DFT results

formula; space group; case; functional; result
La5InTe4; I4/m; -; HSE06; density of states within about 0.4 eV of the Fermi energy 0.379 states/eV per atom
ZrTi4Ir; C2/m; (100) surface, 12.1 Å film; HSE06; calculated E_g 0.00 eV
Al₄Ga₂As₅Sb; Cm, #8; -; HSE06; "calculated largest energy gap near the Fermi level 1.620 eV; calculated energy gap between occupied and unoccupied states 1.620 eV"
AlAuS₂; P2/c, #13; (110)-oriented surface, 15.7 Å slab; r²SCAN+D4; conduction band minimum below the vacuum level 5.10 eV